Simulation summary

HISS gives Cr<sub>5</sub>V (space group Cmmm) a density of states within about 0.2 eV of the Fermi energy of 0.401 states/eV per atom.
PBEsol gives Au4Pt3 (space group Imm2) (on the lattice of Ru4Pt3) a density of states within about 0.2 eV of the Fermi energy of 0.660 states/eV per atom.
LAK gives W<sub>3</sub>Ta<sub>2</sub> (space group R-3m) ([0001] axis strained uniaxially by -4.5%) a density of states within about 0.2 eV of the Fermi energy of 0.507 states/eV per atom.
PBEsol gives Al<sub>5</sub>Mn<sub>2</sub>Mo (space group I4/mmm) ([100] axis strained uniaxially by -1.5%) a density of states within about 0.2 eV of the Fermi energy of 0.582 states/eV per atom, a spin polarization around the Fermi energy of -6.66 %, a largest local magnetic moment (spin contribution) of 2.076 μB, an energy relative to the unstrained structure of 1.054 meV per atom and a uniaxial normal stress (compression negative) of -1.675 GPa.
LDA gives Pt<sub>7</sub>W (space group I4/mmm) a density of states within about 0.2 eV of the Fermi energy of 1.053 states/eV per atom.
SOGGA11 gives CrMn<sub>2</sub>ZnO<sub>6</sub> (space group R3) (+0.75% biaxial strain parallel to (0001)) (remark: doubtful: the average over energy may be far from the value at the Fermi level itself, and can even change the other way) a density of states within about 0.2 eV of the Fermi energy of 0.294 states/eV per atom and a spin polarization around the Fermi energy of 82.93 %.
PBEsol gives Sc2O (space group P63mc) a density of states within about 0.2 eV of the Fermi energy of 0.868 states/eV per atom.
HSEsol+SOC predicts that Al<sub>2</sub>CuPt (space group Cmme) has a density of states within about 0.2 eV of the Fermi energy of 0.177 states/eV per atom.
SOGGA predicts that Co4Si5 (space group I4/mmm) (on the lattice of Co4Ni5) has a density of states within about 0.2 eV of the Fermi energy of 0.392 states/eV per atom.
HSE06 predicts that URhP2 (space group P4/nmm) has a density of states within about 0.2 eV of the Fermi energy of 0.640 states/eV per atom.
PBEsol predicts that ZrHfSi<sub>2</sub> (space group P4/mmm) ([100] axis strained uniaxially by +2%) has a density of states within about 0.2 eV of the Fermi energy of 0.247 states/eV per atom, a mean carrier speed at the Fermi energy of 3.813 10⁵ m/s, an energy relative to the unstrained structure of 2.138 meV per atom and a uniaxial normal stress (compression negative) of 1.436 GPa.
rev-vdW-DF2 gives SbP5 (space group Cm) (-4.5% biaxial strain in the (001) plane, other dimensions held) a density of states within about 0.2 eV of the Fermi energy of 0.243 states/eV per atom, an energy relative to the unstrained structure of 39.86 meV per atom and a mean biaxial stress (tension positive) of -7.415 GPa.
PBEsol gives Ni<sub>7</sub>V (space group Fm-3m) a density of states within about 0.2 eV of the Fermi energy of 1.268 states/eV per atom, a spin polarization around the Fermi energy of -39.21 %, a largest local magnetic moment (spin contribution) of 0.581 μB, an arithmetic mean of the Voigt and Reuss shear moduli of 103.5 GPa, a modulus of elasticity (Hill average) of 270.6 GPa and a c<sub>11</sub> of 314.0 GPa.
BEEF-vdW predicts that V6MnCo (space group Pm-3) has a density of states within about 0.2 eV of the Fermi energy of 0.984 states/eV per atom.
MS-B86bl gives Pt<sub>2</sub>HfSe<sub>5</sub>Te (space group P3m1) (+1.5% equibiaxial strain in (0001), other strain components zero) a density of states within about 0.2 eV of the Fermi energy of 0.115 states/eV per atom.
r2SCAN gives RhKBr<sub>6</sub> (space group R-3) (remark: doubtful: a missing or small moment may come from starting with too little spin, or none) a density of states within about 0.2 eV of the Fermi energy of 1.059 states/eV per atom.
rSCAN gives permingeatite (Cu<sub>3</sub>SbSe<sub>4</sub>) ([001] axis strained uniaxially by +2%) a density of states within about 0.2 eV of the Fermi energy of 0.258 states/eV per atom.
rev-vdW-DF2 predicts that MgIr2Si2 (space group Pmmn) has a density of states within about 0.2 eV of the Fermi energy of 0.280 states/eV per atom.
LDA gives InRh (space group C2/m) a density of states within about 0.2 eV of the Fermi energy of 0.560 states/eV per atom and a mean carrier speed at the Fermi energy of 4.928 10⁵ m/s.
r2SCAN predicts that PtPd<sub>3</sub>CoMo<sub>5</sub> (space group Pmm2) (lattice parameters set to Cu<sub>5</sub>CoPd<sub>3</sub>Pt values) has a density of states within about 0.2 eV of the Fermi energy of 0.800 states/eV per atom, a spin polarization around the Fermi energy of 9.22 % and a largest local magnetic moment (spin contribution) of 1.208 μB.
vdW-DF-C09 predicts that Y<sub>4</sub>PAsSb<sub>2</sub> (space group P2/m) has a density of states within about 0.2 eV of the Fermi energy of 0.151 states/eV per atom.
PBEsol gives In<sub>2</sub>Ce<sub>2</sub>La (space group Imm2) ([100] axis strained uniaxially by +1.6%) a density of states within about 0.2 eV of the Fermi energy of 2.503 states/eV per atom, a spin polarization around the Fermi energy of 61.97 %, a largest local magnetic moment (spin contribution) of 0.689 μB, an energy relative to the unstrained structure of 0.601 meV per atom and a uniaxial normal stress (compression negative) of 0.339 GPa.
HSE06 gives Zn<sub>2</sub>Rh<sub>4</sub>TiGe (space group P4/mmm) (+2% equibiaxial strain in (001), other strain components zero) a density of states within about 0.2 eV of the Fermi energy of 0.234 states/eV per atom, an energy relative to the unstrained structure of 15.34 meV per atom and a mean biaxial stress (tension positive) of 8.590 GPa.
r2SCAN gives NiCo<sub>2</sub>Ti<sub>3</sub>Si<sub>3</sub> (space group Cm) a density of states within about 0.2 eV of the Fermi energy of 0.526 states/eV per atom.